First-principles data

| Crystal | Theory | Computed smallest direct gap [eV] | experiment |
|---|---|---|---|
| 4H-SnS₂ | PBE0@PBE | 2.919 | SnS2 (CdI2 type, P-3m1): smallest direct gap 2.88 eV (single crystal, forbidden direct transitions, optical absorption) |